Computed values

vdW-DF2 predicts that thiophene adsorbed on bare TiN(100) (coverage 0.86 per nm², intact) has a shortest interfacial C-Ti bond, adsorbate C to substrate Ti of 2.32 Å.
RPBE-D3//r2SCAN+rVV10 predicts that SiCl4 on the bare (111) surface of bixbyite In2O3 (coverage 0.56 per nm², intact) (remark: not checked against measurements; at best metastable, as a reacted form is lower in r2SCAN+rVV10) has an adsorption energy (negative if bound) of -0.54 eV.
ωB97M-V/SMD//B3LYP-D4 predicts that the breaking of the Ga-O bond in a cluster model of Ga2O3, Ga(OH)2(H2O)-OGa(OH)2(H2O), on reaction with OH⁻ in the aqueous phase (3 further explicit waters, etchant at 1 mol/L, hydrolysis) (remark: this method missed its lab check; the change with temperature is unreliable; the metal has fewer neighbors than in many solids, so may react far more easily than its film; the metal may hold too few waters; ωB97M-V's barriers on metals are below measured ones; forms with a further bridge, which can be much lower, were left out) has a maximum Gibbs energy rise from the reactants or any minimum to a later transition state at 80 °C of 29.0 kJ/mol and a base-10 logarithm of the per-bond Eyring rate in s⁻¹ at 80 °C and an etchant concentration of 1 mol L⁻¹ of 8.6.
RPBE//rev-vdW-DF2 gives W(110) with adsorbed SiF3CH3 (remark: the same calculation in rev-vdW-DF2 missed its lab check) an adsorption energy E_ads (negative = bound) of 0.21 eV and an E_form using CH4, SiH4, HF and H2 gases as references of -3.16 eV.